Simulation summary

Crystal, Space group, Case, observed, Theory, Remark, Result
Ni, Fm-3m, "(311) surface, 9.4 Å film", Ni (Fm-3m): work function = 5.15 eV (clean metal electrode), GGA-PBEsol, -, E_vac − E_F 4.8 eV
Al4MgZnO8, F-43m, -, -, GGA-PBE, -, G_Hill 99.67 GPa; modulus of elasticity (Hill average) 253.6 GPa; maximum zone-centre phonon frequency ω_max of the modelled cell 737.4 1/cm; mixing energy relative to Al₂ZnO₄ and Al₂MgO₄ in the Fd3̄m structure -1.635 meV atom⁻¹; Hill-averaged Poisson ratio 0.272; isotropic aggregate V_P 8.963 km/s
Ni2GeSi, Pmm2, "(110) surface, 4.6 Å film", -, MACE-MPA-0 (machine-learned potential), -, surface energy 0.8 J/m²
full-Heusler NbFe₂Al, -, "W-for-Nb substitution (W_Nb), on 1 of 8 sublattice sites", -, MACE-MPA-0 (machine-learned potential), -, substitution energy E_sub 0.8 eV
zinc-blende ZnS, F-43m, "Cl substituting for S, 1 in 16", "undoped ZnS (β, zincblende, F-43m): band gap = 3.84 eV", GGA-PBE, -, theoretical largest gap near E_F 2.354 eV; theoretical HOMO-LUMO gap 0.000 eV
HgZn₂SeTe₂ (112̄0), P3m1, 8.6 Å thick film, -, GGA-PBEsol, -, surface energy 0.2 J/m²
potassium tetrachloroferrate(III), P2₁/c, "neutral Cl monovacancy (V_Cl) (site 2 of 4), 24-atom host supercell, chemical potentials taken from the elemental phases", -, PET-OMat-S (machine-learned potential), -, defect formation energy 1.5 eV
SnPbTe₂, P4/mmm, -, -, GGA-PBE, doubtful: the gap is so narrow that the bands may be crossed or inverted, theoretical band gap 0.1 eV
potassium sodium niobate, P4/mmm, -, -, rev-vdW-DF2, doubtful: the cell and its end members may not have kept one structure, mixing energy relative to NaNbO₃ and KNbO₃ in the P4/mbm structure 10.77 meV atom⁻¹
NbSiC₂, R3m, "neutral Si monovacancy (V_Si), 28-atom host supercell, chemical potentials taken from the elemental phases", -, GGA-PBE, -, defect formation energy 3.3 eV
silicon (001), Ia3̄, "film thickness: 10.0 Å, termination: H", -, optB86b-vdW, -, EA 4.0 eV
Ca₂Y₂CAs₂ (112̄0), P6̄m2, 4.2 Å thick film, -, GGA-PBEsol, -, EA 2.8 eV
GaAl5N4As2, P3m1, "neutral As vacancy (site 1 of 2), 36-atom cell", -, PBE+D3(BJ), "doubtful: the average over energy may be far from the value at the Fermi level itself, and can even change the other way", density of electronic states g(E) within roughly 0.4 eV on either side of the Fermi level 0.118 states/eV per atom
WCo₃, Pmmm, -, -, GGA-PBEsol, -, density of electronic states g(E) within roughly 0.4 eV on either side of the Fermi level 1.111 states/eV per atom; spin polarization P close to the Fermi level -23.76 %; largest on-site spin moment 1.330 Bohr magnetons
B2 CoFe (110), Pm3̄m, 6.0 Å thick film, -, GGA-PBEsol, -, density of electronic states g(E) within roughly 0.2 eV on either side of the Fermi level 0.790 states/eV per atom; spin polarization P close to the Fermi level -49.05 %; largest on-site spin moment 2.835 Bohr magnetons
InGa₂P₃ (110), Cmc2₁, 7.7 Å thick film, -, GGA-PBEsol, -, IP 5.5 eV
Pt2Si3, P63/mmc, "neutral Pt vacancy, 40-atom cell", -, GGA-PBE, -, density of electronic states g(E) within roughly 0.4 eV on either side of the Fermi level 0.281 states/eV per atom
MnHg₂S₃, I4̄m2, "P-for-S substitution (P_S) (next to 2 Hg and 2 Mn), on 1 of 12 sublattice sites", -, GGA-PBEsol, doubtful, total spin moment per cell 0.148 Bohr magnetons; largest on-site spin moment 3.721 Bohr magnetons
CrI3, -, sheet, -, WC, -, EA 4.6 eV
ordered Mg₀.₅Zn₀.₅O, P4̄m2, -, -, rigid-ion Morse (force field), -, G_Hill 33.76 GPa; modulus of elasticity (Hill average) 93.53 GPa; mixing energy relative to ZnO and MgO in the F4̄3m structure -0.207 meV atom⁻¹
Ta₂MoReS₄Te₄, Pm, -, -, PBE+D3(BJ), -, ρ 8.427 g/cm^3; mean nearest-neighbour distance 2.515 Å; a 5.823 Å; b lattice parameter 3.375 Å; unit-cell parameter c 12.87 Å; conventional unit cell angle β 92.58 °
calcium monosilicide, -, "(001)-oriented film, ~8 Å thick", -, GGA-PBE, -, E_vac − E_F 3.4 eV
cobalt, -, "(111)-oriented film, around 10 angstroms thick, outermost cobalt swapped out for iron", -, GGA-PBEsol, -, density of states at the Fermi level 1.527 states/eV per atom; spin polarization P close to the Fermi level -65.32 %; largest on-site spin moment 2.303 Bohr magnetons
ordered PtS₀.₅Se₁.₅, P3m1, -, -, LDA, doubtful: it includes the strain energy of another functional's geometry, formation energy from the elements -0.4 eV per atom